We ran DFT (r2SCAN) on a Zn atom (neighbours O at 1.94, 2.00, 2.04 and 2.14 Å; H at 1.66 Å; nearest metal Ga at 2.80 Å; 1.66 Å from the defect) at interstitial H (charge 0; as H on metal; nearest metals Zn at 1.7 Å, Ga at 2.2 Å, Ga at 2.7 Å, In at 2.9 Å and Zn at 3.2 Å) in amorphous InGaZnO4 generated with a cooling rate of 3 K/ps (remark: a learned potential made the glass; the isotropic part lacks core polarization; this form is never the stable one in HSE06) and found that its Fermi contact term a_iso for ⁶⁷Zn is -40.1 MHz, its smallest-magnitude ⁶⁷Zn A-tensor principal component is -18.1 MHz, its zinc-67 principal hyperfine parameter A of intermediate magnitude is -40.9 MHz and its principal value of A(⁶⁷Zn) with the largest magnitude is -61.3 MHz.